First-principles data

double perovskite UMgBa2O6 by r2SCAN meta-GGA => density 7.12 g/cm^3, E_hull (compound itself excluded from the hull) -18 meV/atom, cohesive energy of the solid 6.14 eV per atom